Calculated properties

Calculations on tetragonal Cr3Re4 (I4/mmm) with PET-OMat-S (machine-learned potential) yield a min. optical phonon freq. at Γ (imag. as negative) of 12.14 cm⁻¹.
Calculations on TlSrF3 (Pm-3m) with DD-PBE0 yield a theoretical minimum vertical band gap of 7.701 eV and a median optical transition energy of 12.45 eV.
With r²SCAN, we obtain for hexagonal RbPbP (P6_3mc) a hole effective mass (harmonic mean over directions) of 0.485 m_e.
With HSE06, we obtain for cubic V3CuN (Pm-3m) (same cell size and shape as Co3CuN) a theoretical E_gap of 0.00 eV.
With LDA, we obtain for tetragonal NbWGe (P4/nmm) (remark: doubtful: it includes the strain energy of another functional's geometry) a formation energy per atom of -0.18 eV atom⁻¹.
With HSE06, we obtain for Sc6AsP2Sb3 (C2/m) an electronic density of states near the Fermi level (within about 0.4 eV) of 0.145 states/eV per atom.
Calculations on Sc9Al3N2 (P-3m1) with TM (remark: doubtful: the average over energy may be far from the value at the Fermi level itself, and can even change the other way) yield an electronic density of states near the Fermi level (within about 0.4 eV) of 0.781 states/eV per atom.
With r²SCAN, we obtain for orthorhombic Ca2Co2SiN (Immm) (-1.5% isotropic strain within the (010) plane) a volume of 16.1 Å3/atom.
With PET-OMAD-S+D3(BJ) (machine-learned potential), we obtain for Na2HgGeS4 (I-42m) a volume of 24.0 Å3/atom.
Calculations on orthorhombic AlBiSe (Cmc2_1) with rSCAN yield an electronic density of states near the Fermi level (within about 0.2 eV) of 0.152 states/eV per atom.
With Stillinger-Weber (force field), we obtain for trigonal Cd5ZnSe4Te2 (P3m1) a G_Hill of 24.37 GPa, a polycrystalline Young's modulus (Hill) of 62.89 GPa, a C11 of 84.81 GPa, a C12 of 34.42 GPa, a C13 of 30.91 GPa and a C33 of 87.74 GPa.
Calculations on triclinic PdCu4Ni2 (P-1) with EAM (force field) yield a bulk elastic modulus of 124 GPa.
Calculations on tetragonal MnCoPd2Ge8 (I4mm) with PBEsol (remark: not the ground state) yield a magnetic moment of 0.12 Bohr magnetons per atom.
Calculations on KNa2Bi (Pmmn) with PBEsol yield a volume of 34.4 Å3/atom.
Calculations on orthorhombic PbZrO3 (Amm2) (+1.5% [100]/[010] shear strain) with r²SCAN yield a hole effective mass (harmonic mean over directions) of 0.612 m_e, an elastic strain energy of 0.745 meV per atom and a shear component of the stress tensor of 1.084 GPa.
With HSE06, we obtain for orthorhombic MoPd (Pmma) (remark: doubtful: it includes the strain energy of another functional's geometry) a formation energy per atom of 0.00 eV atom⁻¹.